Computed values

crystal; symmetry; system; theory; remark; substitution energy [eV]
2H-YCuO2; No. 194; Hg-on-Cu substitution, 1 in 8; mBEEF; doubtful: it includes the strain energy of another functional's geometry; 2.02
Ta-Ru-Ni-Sn compound Ta2RuNiSn2; No. 122; Os-on-Ru substitution, 1 in 4; LDA; doubtful: it includes the strain energy of another functional's geometry; 0.31
Pt-Pd-Ga compound PtPd3Ga4; No. 146; In-on-Ga substitution (next to 6 Ga, 6 Pd and 1 Pt), 1 in 16; GGA-PBEsol; -; 0.58
Nb-Ir compound Nb3Ir; No. 223; Rh-on-Nb substitution, 1 in 24; SevenNet-0 (machine-learned potential); -; -0.17
chalcopyrite CdGeAs2; -; Bi-on-Ge substitution, 1 in 10; r²SCAN; -; 1.24
Y2Pd5Ag; I4/mmm; Mg substituting for Ag, 1 in 4; GGA-PBEsol; doubtful; -0.06
SrRhPdP2; I-4m2; Zn substituting for Pd, 1 in 5; r2SCAN+SOC; doubtful: it includes the strain energy of another functional's geometry; 0.76
Mg-Pd-Cu compound MgPd2Cu; No. 139; Cd-on-Pd substitution (site 1 of 2), 1 in 16; r2SCAN+SOC; doubtful: it includes the strain energy of another functional's geometry; 0.88
sinoite (Si2N2O); -; Na-on-Si substitution, 1 in 12; r²SCAN; -; 9.64
TiSn2O6; P42/mnm; Cl substituting for O (site 2 of 2), 1 in 24; GGA-PBEsol; -; 3.43
Sc3Pd2In4; P3; Hf substituting for Sc, 1 in 9; HSE; -; 0.90
GeSiO4; No. 47; Cl-on-O substitution (next to 3 Ge), 1 in 32; SevenNet-0 (machine-learned potential); -; 5.20
hexagonal-diamond Ge; No. 194; substitutional Cu, 1 in 48; r²SCAN; -; 1.48
hafnium germanide Hf3Ge2; No. 127; Ir-on-Ge substitution, 1 in 12; rev-vdW-DF2; doubtful: it includes the strain energy of another functional's geometry; 0.12
Zr3GeO8; No. 121; Sn-on-Zr substitution (8-fold site), 1 in 12; r²SCAN; -; 6.55
barium gallium tin hydride BaGaSnH; No. 156; Bi-on-Sn substitution, 1 in 9; PET-MAD-S 1.6 (machine-learned potential); -; -0.08
Co-Cu compound Co3Cu2; No. 8; Au-on-Cu substitution (next to 10 Co and 2 Cu), 1 in 12; PET-OMat-S (machine-learned potential); -; 0.35
Hf10VSnSb4; C2; Ta substituting for Hf (6-fold site), 1 in 20; r2SCAN+SOC; doubtful: it includes the strain energy of another functional's geometry; 0.46
A15 Nb3Ge; -; Ta-on-Nb substitution, 1 in 24; GGA-PBEsol; -; 0.18
zirconium niobium aluminum carbide ZrNbAlC; No. 164; Ge-on-Al substitution, 1 in 8; LDA; doubtful: it includes the strain energy of another functional's geometry; -0.60
La2MoO6; I41/acd; Ru substituting for Mo, 1 in 4; r²SCAN; -; 5.65
Mg3Pt12Au; P4/mmm; Zn substituting for Mg (site 1 of 2), 1 in 6; GGA-PBEsol; -; 0.99
MoSi2-type Ti2Pd; I4/mmm; Y substituting for Pd, 1 in 9; GGA-PBEsol; -; 2.81
La2AsBi; No. 166; S-on-Bi substitution, 1 in 7; PET-MAD-S 1.6 (machine-learned potential); -; -2.45